Crystal	Space group	System	Method	Surface energy per unit area [J m-2]
ordered W<sub>0.25</sub>Mo<sub>0.75</sub>	No. 71	(010) slab, 8.9 Å film	PET-MAD-S 1.6 (machine-learned potential)	3.12
beta-LiGaO<sub>2</sub>	-	(100) slab, 10.8 Å film	PBEsol	1.37